Calculated properties

Task: estimate the PBEsol on HSE06 geometries result for a Ga vacancy defect (v<sub>Ga</sub>) in zincblende gallium monoarsenide (charge -1, spin 1, about C3v symmetry, nucleus: As with 3 Ga at 2.44 to 2.46 Å, with the most spin, mean of 3 alike) (remark: probably depends on the cell's size; rough, as it's sensitive to the k-mesh).
Answer: ⁷⁵As nuclear quadrupole coupling constant 19.5 MHz